DFT results

crystal	space group	system	method	remark	three-axis-averaged transverse orbital Δρ/ρ(0) at Bℓ = 100 T nm (ℓ the mean free path) [%]	three-axis-averaged transverse orbital Δρ/ρ(0) at Bℓ = 1000 T nm (ℓ the mean free path) [%]	orbital Δρ/ρ (B ∥ I, three-axis average, Bℓ = 100 T nm) [%]	orbital Δρ/ρ (B ∥ I, three-axis average, Bℓ = 1000 T nm) [%]
Rh5Si3	Pbam	r²SCAN geometry, c < a < b setting	HSE06 + Boltzmann transport with a constant mean free path	not checked against measurements	2.8	59	1.2	24
α′-Ag3In	Pm-3m	structure optimized with r2SCAN	HSE06 + Boltzmann transport with a constant mean free path	not checked against measurements	1.6	38	1.2	26